Simulation summary

| Crystal | System | Method | Remark | Result |
|---|---|---|---|---|
| hydroxyl-terminated beta-Ga2O3 (010) surface carrying 5.8 OH/nm² at terminal sites and 5.8 OH/nm² at bridging sites | surface Ga atom (bonded to 5 O, and to N of the adsorbate; 1.7 Å below the adsorbate-free surface's top heavy atom) beside the adsorbed product of the step O-H* + Zr(NMe2)4 → O-Zr(NMe2)3* + HNMe2, areal coverage of 0.73 per square nanometer | r²SCAN ΔSCF on r²SCAN+rVV10 geometries | its lab check passed, but had no case like this; its calibration, in a metal, may not carry over; the product may have lower forms | EB(Ga 2p3/2) (adsorbate-free surface E_vac = 0, calibrated to one experimental line) 1122.07 eV |
| GaN(10-10) (clean surface) | surface Ga atom (bonded to 3 N, and to N of the adsorbate; level with the adsorbate-free surface's top heavy atom) beside intact adsorbed pyridine, areal coverage of 1.01 per square nanometer | HSE06 ΔSCF on r²SCAN+rVV10 geometries | its lab check passed, but had no case like this; its calibration, in a metal, may not carry over | EB(Ga 2p3/2) (adsorbate-free surface E_vac = 0, calibrated to one experimental line) 1121.89 eV |
| clean Rh(111) surface | Ga atom (in ClGa; bonded to Cl, and to 3 Rh of the surface) of reacted GaCl3 (split into ClGa (on Rh) and 2 × Cl (on Rh)), areal coverage of 1.01 per square nanometer | RPBE ΔSCF on r²SCAN+rVV10 geometries | its lab check passed, but had no case like this; its calibration, in a metal, may not carry over; other products may be lower | EB(Ga 2p3/2) (EF = 0, calibrated to one experimental line) 1116.41 eV |